We ran optB88-vdW//PBE0-D3(BJ) on the gas-phase reaction AlHF2 → AlF + HF (remark: the same calculation in ωB97M-V missed its lab check) and found that its enthalpy of reaction at 298 K is 229.7 kJ/mol.
We ran DFT (r2SCAN) on a Si dangling bond (backed by two N and one O) near the interface of Si2N2O on Si(001) (3.5 Å into the amorphous Si2N2O from interface 1, total charge 0, reaction: Si• + H2O → Si-OH + H) (remark: one path at one site in one model; the released atom ends up bonded, not free; only H's modes are counted; not checked against measurements) and found that its vibrational zero-point term in the forward activation barrier for ¹H is -0.182 eV, its ZPE(TS) − ZPE(initial state), D isotope is -0.129 eV, its zero-point contribution to the barrier of the back reaction with hydrogen is -0.003 eV, its ZPE(transition state) − ZPE(final state) for deuterium is -0.002 eV, its zero-point energy correction to the reaction energy, with hydrogen is -0.180 eV and its ZPE correction to ΔE_rxn with D in place of H is -0.127 eV.
We ran r2SCAN+rVV10 with HSE06 band edges + a hydrogenic model with r2SCAN's band mass on the point defect C_As in ordered In₀.₇₅Al₀.₂₅As in P-43m (chemically ordered alloy, growth conditions giving the lowest formation energy, Δμ(C) = 0 eV, Δμ(As) = -0.72 eV with respect to elemental C and As) (remark: not checked against measurements) and found that its formation energy at the VBM for charge state 0 is 2.72 eV.
We ran transition-state theory on HSE06-D3(BJ)//r2SCAN+rVV10 on the reaction N-H* + SiH2I2 → N-SiH2I* + HI (first ligand exchange) on β-Si3N4(0001) with 6.0 NH2 and 6.0 NH per nm² (1.50 nm² cell) (remark: r2SCAN+rVV10 missed its lab check on barriers; the products lie above the transition state) and found that its log10 of the rate in s⁻¹ per unoccupied site for gas-phase reactant at 1 Torr crossing the barrier at 300 °C is 4.2, its log10 of the rate in s⁻¹ per unoccupied site for gas-phase reactant at 1 Torr crossing the barrier at 400 °C is 3.5, its log₁₀ of the first-order rate constant for reaction from the adsorbed state, in s⁻¹, at 100 °C is 9.1, its log₁₀ of the first-order rate constant for reaction from the adsorbed state, in s⁻¹, at 200 °C is 9.8, its log₁₀ of the first-order rate constant for reaction from the adsorbed state, in s⁻¹, at 300 °C is 10.2 and its log₁₀ of the first-order rate constant for reaction from the adsorbed state, in s⁻¹, at 400 °C is 10.5.
We ran r2SCAN+rVV10 on rescaled rev-vdW-DF2 geometries on Br_Si in CoSi(100) (Co/Si-terminated, site depth 0.6 Å) (structural relaxation displaces bromine from the site) (remark: the same calculation in rev-vdW-DF2 missed its lab check on pure metals; the slab may have a lower magnetic state) and found that its segregation energy E_seg with respect to the same type of site at a depth of 4.4 Å (negative if this site is favoured) is -4.90 eV.
We ran r2SCAN-D4//ωB97X-D3(BJ) on the electron-induced loss of a singly charged iodine cation from gas-phase HfI₄ leaving neutral HfI₃ and 2 free electrons (remark: not checked against measurements; includes a large, rough spin-orbit shift) and found that its thermochemical threshold at 0 K is 14.08 eV.
We ran rev-vdW-DF2//r2SCAN+rVV10 on SiMe2(NMe2)2 adsorbed on bare Si0.5Ge0.5(100), with buckled dimers (p(2×2)) (adsorbed as the whole molecule, 0.82 per square nanometre) (remark: the same calculation in r2SCAN+rVV10 missed its lab check; one random arrangement of the alloy; at best metastable, as a reacted form is lower in r2SCAN+rVV10) and found that its adsorption energy (negative if bound) is -1.42 eV.
When the aqueous-phase reaction [SiH₂(OH)(BH₃)]⁻ + HF → [BH₄]⁻ + SiH₂F(OH) (1 M undissociated species in pure water, implicit solvent only) is calculated with LC-ωPBE-D3(BJ)/SMD//B3LYP-D4 (remark: ωB97M-V favors borates' fluorination far too much, to judge by measurements; the continuum hydrates HF too weakly; continuum solvation is poor at so high a charge), the ΔG of reaction (25 °C) is -126.3 kJ/mol.